BaCuBi [P63/mmc] by DFT-PBEsol → shear modulus (Hill average) 27.08 GPa, Young's modulus (Hill average) 67.42 GPa, elastic constant C11 92.44 GPa, elastic constant C12 31.45 GPa, elastic constant C13 26.34 GPa, elastic constant C33 56.15 GPa
CuGa2PSe2 [I-4m2] by DFT-PBEsol → shear modulus (Hill average) 35.88 GPa, Young's modulus (Hill average) 92.88 GPa, elastic constant C11 131.2 GPa, elastic constant C12 34.13 GPa, elastic constant C13 59.78 GPa
SiGe [P63mc] by DFT (r2SCAN) → shear modulus (Hill average) 63.75 GPa, Young's modulus (Hill average) 152.8 GPa, elastic constant C11 176.5 GPa, elastic constant C12 45.60 GPa, elastic constant C13 30.73 GPa
Cr2Zn2CoNi [Amm2] by PET-OMat-S (machine-learned potential) → shear modulus (Hill average) 67.49 GPa, Young's modulus (Hill average) 176.4 GPa, Poisson's ratio (Hill average) 0.307, longitudinal speed of sound in a polycrystal 5.462 km/s, transverse speed of sound in a polycrystal 2.881 km/s, elastic Debye temperature 418.9 K
CAsF5N2OSe2 [P21/c] by SevenNet-0+D3(BJ) (machine-learned potential) → shear modulus (Hill average) 8.34 GPa, Young's modulus (Hill average) 21.17 GPa, Poisson's ratio (Hill average) 0.269
Ca3Mg2Au2P4 [P-3m1] by DFT-PBEsol → shear modulus (Hill average) 42.00 GPa, Young's modulus (Hill average) 105.3 GPa, elastic constant C11 156.7 GPa, elastic constant C12 66.64 GPa, elastic constant C13 32.22 GPa, elastic constant C33 96.34 GPa
Sn2Te2Se [Cmc21] by SevenNet-l3i5 (machine-learned potential) → shear modulus (Hill average) 10.41 GPa, Young's modulus (Hill average) 28.01 GPa, Poisson's ratio (Hill average) 0.346, longitudinal speed of sound in a polycrystal 2.690 km/s, transverse speed of sound in a polycrystal 1.305 km/s, elastic Debye temperature 138.9 K
CaTi2O5 [P-1] by rigid-ion Morse (force field) → shear modulus (Hill average) 58.55 GPa, Young's modulus (Hill average) 149.3 GPa, Poisson's ratio (Hill average) 0.276, longitudinal speed of sound in a polycrystal 7.261 km/s, transverse speed of sound in a polycrystal 4.042 km/s, elastic Debye temperature 577.4 K